First-principles data

interstitial O near the interface of SiO2 on Si(001) under 1.5% biaxial tension, 5.1 Å into the amorphous SiO2 from interface 2, bonded to 1 O + 1 Si at charge 0, bonded to 2 Si at charge -2; TASK (remark: one site in one model; the defect moves or rebonds away from this site; not converged with the cell's size; its depth differs with its charge; the same calculation in HSE06 missed its lab check); (-1/-2) charge transition level above the Si VBM 0.04 eV
NbB2 in P6/mmm, No. 191, additional atom of silicon, kick-out configuration on an B site; r²SCAN; Si magnetic moment 0 μB; Ω_rel 19.2 Å³; shortest Si-B interatomic distance 1.95 angstrom
amorphous In-Ga oxide (In:Ga = 3:1), 16 O atoms (those within 4 Å of the defect) at an O vacancy with one H 2.3 Å away (charge -1; as H on metal; the missing O was bonded to 4 In; the metals nearest to the vacant site are Ga at 1.6 Å, In at 2.2 Å, In at 2.3 Å, In at 2.6 Å and In at 3.7 Å); r²SCAN (remark: not checked against measurements; a learned potential made the glass; it may ionize in a larger cell; metals trap two of the electrons, and in HSE06 such forms are almost never as stable as charge +1; without the cell's charged background, about 0.2 eV higher per unit of positive charge); initial-state contribution to the mean oxygen 1s binding-energy shift from the same atoms in the absence of the defect -0.01 eV
Co(Me-amd)2 adsorbed on Si-terminated CoSi2(111) precovered with 2.0 Me-amd per nm², 1.49 nm² cell, Me-amd: N,N'-dimethylacetamidinate; rev-vdW-DF2 (remark: the layer rearranges into a higher form than its reference, and a lower one may exist); net Bader charge of the adsorbate -1.26 e; ΔΦ (after minus before adsorption) -0.51 eV; highest harmonic vibrational frequency of the adsorbate 3074 cm^-1
amorphous SiO2 with fluorine, reconstructed, one impact of a neutral 50 eV Ar atom, perpendicular incidence, impact site 0.1 Å from the centre of the largest hollow among the top atoms, path missing F (0.5 Å below the top) by 1.84 Å and O (1.2 Å below the top) by 1.56 Å, slab temperature 0 K; r²SCAN molecular dynamics (remark: the total energy wasn't well conserved; one trajectory, not a mean; a learned potential made the glass); maximum E_recoil over all O atoms of the slab 10.28 eV; maximum E_recoil over all Si atoms of the slab 2.79 eV
Co(CO)3(NO)* dissociation to Co(CO)3* and NO* on Co–Si-terminated CoSi(100) with an adlayer of 20.5 Co atoms nm⁻², 1.17 nm² surface supercell; RPBE//rev-vdW-DF2 (remark: an adsorbed state may be short-lived; it may split as it lands); barrier height from the adsorbed reactant to the transition state 0.11 eV
AlTi2C in P63/mmc, No. 194, one N atom captured by the Ti monovacancy, N with 2 Al and 2 Ti neighbors, one Al having left its site to become an antisite on the Ti sublattice, including vacancy formation, N from NH3 with H2 as by-product, Ti chemical potential from pure Ti; RPBE on rescaled r²SCAN geometries (remark: not checked against measurements); dissolution energy neglecting zero-point vibrations 4.02 eV; ZPE-corrected solution energy (ZPE from r2SCAN) 3.60 eV
clean (100) surface of germanium with p(2×2) ordering of buckled dimers, surface Ge atom (bonded to 3 Ge, and to C of the adsorbate; 0.7 Å below the adsorbate-free surface's top heavy atom) beside intact adsorbed CO, coverage = 0.78/nm2; r²SCAN+rVV10; minimum Ge–Ge bond length 2.50 angstrom; length of the longest germanium–germanium bond 2.60 angstrom; surface–adsorbate Ge–C bond length 1.96 angstrom
β-Si3N4 (0001) with surface densities of 6.0 nm⁻² for NH2 and 6.0 nm⁻² for NH, N atom (in a molecule with no bond to the surface; bonded to 2 C and Zr; accepting an H bond from N; one of 4 alike) of intact adsorbed Zr(NMe2)4, coverage = 0.67/nm2; r²SCAN on r²SCAN+rVV10 geometries; Bader charge on N in the ground state -1.31 e; final-state Bader charge of N, including the core-hole charge -1.21 e; Bader electrons gained by the adsorbate upon core-hole creation (overestimates the charge transfer) 0.07; initial-state N 1s CLS range over like atoms (max − min) 0.43 eV
Ti5Si3 in P63/mcm, Ga migration by the interstitial mechanism; r²SCAN (remark: not checked against measurements); Em along [001] 1.99 eV; upper limit on the migration energy for diffusion in all three dimensions 4.64 eV; highest saddle-point energy along the Ga diffusion path relative to bulk Ga 2.51 eV; true interstitial energy above the ground-state configuration on a host lattice site 0.19 eV; diffusion barrier between interstitial sites, excluding paths that rest on a host atom's site 1.80 eV
WS2, S recoil, 2H polytype, coordinated by 3 W, 150-atom supercell, T = 0 K, r2SCAN+rVV10 lattice parameters, recoil direction about 3° from [000-1] and 128° from the direction to a bonded neighbor, impact parameter 0.2 Å with the W atom 4.7 Å ahead, single trajectory at a recoil energy of 9.09 eV; r²SCAN molecular dynamics; ΔE_pot at 445.59 fs (relative to the pristine crystal) 7.28 eV; ΔE_pot at 663.22 fs (relative to the pristine crystal) 7.59 eV
TaSi2 in P6222, No. 180, free-standing (0001) nanofilm (thickness 0.66 nm), 3-atomic-layer film with current flowing along [10-10] at 300 K; r²SCAN (remark: not checked against measurements); Sharvin conductance per width GSh/W at a Fermi-level offset of -0.2 eV 6.62 G₀/nm; Sharvin conductance per width GSh/W at a Fermi-level offset of -0.1 eV 6.75 G₀/nm; Sharvin conductance per width GSh/W at a Fermi-level offset of +0.1 eV 5.54 G₀/nm; Sharvin conductance per width GSh/W at a Fermi-level offset of +0.2 eV 5.33 G₀/nm